Computed values

## tantalum carbide [Fm-3m], Au at an interstitial site
r2SCAN results
remark: not checked against measurements; it pushes an atom of C off its site
E_sol(Au) vs. bulk Au: 10.33 eV